m-HfO$_2$, vacancy–F defect pair (Va$_{\mathrm{O}}$–F$_{\mathrm{O}}$), on the O site with 4 Hf neighbours at a mean 2.20 Å and the O site with 3 Hf neighbours at a mean 2.08 Å, net spin 1 μB at charge +2 and 0 μB at charge +1, in a metastable form at charge +2 | HSE (remark: the pair isn't bound at some charges; such energies were too low in their lab check) | vertical optical emission energy, conduction band to defect, charge +2 before capture: 1.31 eV | vertical optical ionization energy, electron to the conduction band, initial charge state +1: 3.31 eV